According to PET-MAD-S 1.6 (machine-learned potential), ordered IrMo0.5W0.5O5 [Cm, No. 8] has a volume of 13.0 Å³ per atom. According to GGA-PBE, ordered Ga0.5Al1.5O3 [R3, No. 146] has a volume of 9.1 Å³ per atom.